Calculated properties

## tetragonal tungsten digermanide (I4/mmm, #139), +1.2% isotropic strain within the (001) plane
hybrid DFT (HSE06) results
average DOS within approximately ±0.2 eV of the Fermi level: 0.094 states/eV per atom
total energy per atom referenced to zero strain: 5.946 meV atom⁻¹
average in-plane stress (tensile positive): 5.184 GPa